Calculated properties

[optB88-vdW//rev-vdW-DF2] SiHCl₃ on Ni/Si-terminated NiSi(111) in the presence of preadsorbed PF₃ (2.6 × 10¹⁴ cm⁻²), lateral cell area: 1.16 nm² (remark: the same calculation in rev-vdW-DF2 missed its lab check on clean surfaces): surface binding energy of the adsorbate, E_b (negative if bound) = -0.51 eV, ΔE_ads relative to the clean surface (positive = weaker adsorption) = -0.01 eV
[r²SCAN+rVV10] amorphous InGaZnO4 with 6.9 OH per nm², reaction O-H* + SnBr4 → O-SnBr3* + HBr (first ligand exchange), 1.16 nm² cell (remark: one patch of a glass that a learned potential made): ZPE correction to the pre-reaction adsorption energy = 0.02 eV
[ωB97M-V/SMD//B3LYP-D4 with no outer waters] [Pt(C₂H₃O₂)(OH)₃(H₂O)₂] in water, octahedral, singlet, ligand bound by 1 carboxyl O; ligand, in any protonation state: acetate: Pt–O(carboxyl) Wiberg bond index = 0.34, minimum platinum–hydroxide Wiberg bond index = 0.55, greatest Wiberg bond index from Pt to a hydroxido ligand = 0.61, Pt–O_w Wiberg bond index (min) = 0.27, highest Wiberg bond index (WBI) between Pt and a coordinated water molecule = 0.30
[r²SCAN+rVV10] adsorbed Ni monomer on Au(111) stretched biaxially by 3% (remark: this method missed its lab check on metal adatoms; functionals disagree on its spin): E_b of the adatom relative to the free atom (negative = bound) = -3.221 eV